Calculated properties

DFT-HSE06 gives the Sc_Al–Ti_Al center in wurtzite aluminum nitride [P6₃mc, hexagonal] (in its lowest form at each charge) (remark: its two charges lie on unlike sites or axes; not checked against measurements) a charge-state transition level (0/−) referenced to the VBM of 4.77 eV, a d(E_T − E_V)/dp, 0/-1 level of 12 meV/GPa and a pressure coefficient of the energy separation from the (0/-1) level up to the CBM of 31 meV/GPa. ωB97M-V//ωB97X-D3(BJ) gives the association complex formed by HfH₂I₂ and BH₃ in the gas phase before they exchange ligands to yield HfH₃I and BH₂I (singlet) (remark: not checked against measurements) a ΔH(298 K) relative to separated reactants of -228.2 kJ/mol. PBEsol on HSE06 geometries gives the La_Hf–Ta_Hf center in HfZrO₄ (HZO) [Pc, monoclinic] (polar orthorhombic phase, Hf and Zr in alternate (001) planes, charge -1, spin 1/2, about C1 symmetry, nucleus: Hf with 7 O at 2.04 to 2.27 Å, 5.11 Å from the atom with the most spin) a ∫(ρ↑ − ρ↓) dV over the atom's Voronoi cell of 0.001 electrons. r2SCAN+rVV10 predicts that one adsorbed V atom on an Al(111) substrate has a closest Al separation at the energetically most favourable adsorption site of 2.54 Å, a perpendicular height over the clean surface's highest atom, in the most favorable site of 1.89 Å and a magnitude of the Hirshfeld atomic spin population N↑ − N↓ of the adatom at the minimum-energy site of 3.43 μ_B. PBEsol ΔSCF on r2SCAN+rVV10 geometries predicts that an O atom (bonded to Mo, and to Hf of the surface; one of 2 alike) of intact adsorbed MoO2Cl2 on amorphous HfO₂ bearing 6.7 fluorine atoms per square nanometer (coverage 0.84 per nm²) (remark: its lab check passed, but had no case like this; one small patch, and a learned potential made the glass; the surface is metastable, as it has a lower form; at best metastable, as a reacted form is lower; less sure, as electrons probably drifted into a level that the hole pulls down) has an O 1s core ionization energy (relative to the vacuum level of the surface with no adsorbate, calibrated using one experimental peak) of 538.12 eV and an O 1s relative binding energy (substrate line set to zero) of 2.35 eV. transition-state theory on PBEsol gives a single Hf adatom at a close-packed step of V(110) (remark: the same calculation in r2SCAN+rVV10 missed its lab check on barriers) a hopping rate per path for step descent at 25 °C of 9.8e-11 s⁻¹, a hopping rate per path for step descent at 100 °C of 2.7e-06 s⁻¹, a hopping rate per path for step descent at 250 °C of 0.31 s⁻¹ and a hopping rate per path for step descent at 400 °C of 190 s⁻¹. DFT-HSE06 gives Si on Hf's site next to Si on Hf's site in HfSiO4 [I41/amd] (charge +3, spin 3/2, about C1 symmetry, nucleus: Si with 4 O at 1.60 to 1.67 Å, part of the defect, 4.03 Å from the atom with the most spin) a ∫(ρ↑ − ρ↓) dV over the atom's Voronoi cell of 0.000 electrons. HSE06 on r2SCAN geometries predicts that a single Ga impurity atom in densified SiO₂ glass (mean over cells' lowest sites) (remark: not checked against measurements; the glass is a bond-switching model) has a charge-state transition level (3+/+) referenced to the VBM of 1.71 eV and a charge-state transition level (+/0) referenced to the VBM of 5.72 eV. r2SCAN+rVV10 predicts that an S atom (in SH; bonded to H, and to Al of the surface; accepting an H bond from O) of reacted H2S (split into SH (on Al) and H (on O)) on bare alpha-Al₂O₃ (1-102) (coverage 0.82 per nm²) (remark: other products may be lower) has a sulfur–hydrogen bond length of 1.35 Å, a d(S–Al_surf) of 2.31 Å, a H···A contact length of the accepted hydrogen bond (D = O) of 2.07 Å and a height above the topmost non-hydrogen atom of the adsorbate-free surface of 2.0 Å. r2SCAN+rVV10 predicts that the reaction HF(g) → F(surface) + 1/2 H2(g) on bare GaAs(110) following fluorine adsorption, 1.5 × 10¹⁴ cm⁻² F added (1.35 nm² cell) (remark: this method missed its lab check on metals; a rebuilt layer, which a real surface needn't reach) has a coverage-averaged reaction energy, 0 → this coverage of -0.44 eV. HSE06 ΔSCF on r2SCAN geometries gives the Ti_Si–Oᵢ center in 4H-silicon carbide (4H polytype, charge -2, on the Si site with 4 C at 1.88 to 1.89 Å, atom: O with 3 Si at 1.77 to 1.80 Å, 1 Ti at 1.90 Å and 3 C at 2.29 to 2.31 Å, part of the defect) (remark: such values missed their lab check) an O 1s BE shift referenced to the oxygen-on-carbon defect with charge +2 of -4.67 eV. r2SCAN+rVV10 gives a top Ti atom (originally bonded to 5 O) carrying 2 CH3COO (the surface has 2 H on its O atoms) on bare anatase TiO2(101) (1.55 nm² cell) (remark: a state may be metastable) a Bader atomic charge of Ti of 2.35 e, a sum of the Bader charges of the ligands of -1.32 e, an outward displacement of the Ti atom of 0.10 Å, a d_min(Ti–surface) of 1.86 Å and a number of remaining Ti–surface bonds of 4. r2SCAN on HSE06 geometries gives the Te_P–V_Ga center in cubic gallium phosphide (charge -1, spin 1/2, about Cs symmetry, nucleus: P with 3 Ga at 2.31 to 2.33 Å, 3.73 Å from the atom with the most spin, mean of 2 alike) (remark: the isotropic part lacks core polarization) an isotropic ³¹P hyperfine coupling constant of 77.1 MHz and a ³¹P dipolar HFC A_dip (A∥ = A_iso + 2A_dip) of 13.3 MHz. r2SCAN+rVV10 gives SrTiO₃ (perovskite, 8 f.u. cell, 6 Ca in place of Sr, 6 Hf in place of Ti) (one quasi-random cell, stress-free, space group P1) (remark: not checked against measurements) a ⟨Sr–X⟩ bond length of 2.587 Å, a minimum bond length around Sr of 2.411 Å, an effective number of neighbours coordinating strontium of 7.4, a maximum deviation of strontium from its ideal crystallographic position of 0.17 Å, a ⟨Ca–X⟩ bond length of 2.476 Å and a minimum bond length around Ca of 2.320 Å. transition-state theory with Eckart tunneling on CCSD(T)//ωB97X-D3(BJ) gives the gas-phase reaction Cu[MeC(NMe)2] + H → Cu(CH₃NC(CH₃)NCH₂) + H₂ (Me-amd: N,N'-dimethylacetamidinate) (remark: not checked against measurements; in ωB97M-V at 300 °C it's limited by collisions, so only an upper bound; overstated, as the saddle lies below the reactants; its basis overbinds saddles with such heavy atoms, so the barrier is probably too low) a base-10 logarithm of the limiting high-pressure rate constant k_∞ in cm³ molecule⁻¹ s⁻¹ at 100 °C of -8.7, a base-10 logarithm of the limiting high-pressure rate constant k_∞ in cm³ molecule⁻¹ s⁻¹ at 200 °C of -8.6, a base-10 logarithm of the limiting high-pressure rate constant k_∞ in cm³ molecule⁻¹ s⁻¹ at 300 °C of -8.6 and a base-10 logarithm of the limiting high-pressure rate constant k_∞ in cm³ molecule⁻¹ s⁻¹ at 400 °C of -8.5. PBE0-D3(BJ)//ωB97X-D3(BJ) predicts that the ligand redistribution TaH₃(CH₃O)₂(g) + SiH₄(g) → TaH₄(CH₃O)(g) + SiH₃OCH₃(g) (remark: not checked against measurements) has a 298 K reaction enthalpy of 126.6 kJ/mol.